Crystal & Space group & Method & Remark & Lowest optical phonon at the zone centre (negative if imaginary) [cm⁻¹] \\
\hline
LaFeGa3 & I4mm & PET-OMat-S (machine-learned potential) & doubtful: it relaxed to a cell whose proportions differ from the given one's by over 8% & 51.94 \\
Cu8Al & C2/m & EAM (force field) & - & 108.1 \\
Co$_{4}$Al$_{3}$Ge & Pmmm & PET-OMat-S (machine-learned potential) & - & 116.9 \\
Fe$_{5}$In & Cmmm & DFT (PBEsol) & - & 90.49 \\
Sc$_{5}$Co$_{4}$Si & P4/mmm & DFT (PBEsol) & - & 69.07 \\
Ga$_{7}$NP$_{6}$ & R3m & MACE-MPA-0 (machine-learned potential) & - & 41.35 \\
CuAu-type In$_{0.5}$Ga$_{0.5}$P & - & DFT (PBEsol) & - & 78.98 \\
Sr$_{2}$BaNbO$_{6}$ & C2/m & MACE-MPA-0 (machine-learned potential) & - & -101.2 \\
Al$_{2}$B$_{5}$N$_{4}$P$_{3}$ & Imm2 & PET-OMAD-S (machine-learned potential) & - & 66.63 \\
YAgCd & C2/m & hybrid DFT (HSE06) & doubtful: it relaxed to a cell whose proportions differ from the given one's by over 8% & 56.30 \\
CaZnSe$_{2}$ & I-42d & DFT (r2SCAN) & - & 64.94 \\
HfPdCdAl & F-43m & hybrid DFT (HSE06) & - & 88.79 \\